an O vacancy with 2 La in place of 2 Hf beside it near the interface of amorphous HfO2 on amorphous In3GaZn2O8, 0.1 Å into the amorphous HfO2 from interface 1
functional: r²SCAN
remark: one site in one model; the same calculation in HSE06 missed its lab check
E(+2/0) − EV, with EV of amorphous In3GaZn2O8: 0.11 eV